At the revTPSS level, Sr2LuBiO6 (space group #12) (remark: doubtful: it includes the strain energy of another functional's geometry) shows a ΔHf of -2.51 eV atom⁻¹.
At the LDA level, In3GaAs2Sb2 (space group #25) shows a ΔHf of -0.15 eV atom⁻¹.